Computed values

DFT-r2SCAN run on PtMgLiAs in F-43m, no. 216 finished: volume = 15 Å³/atom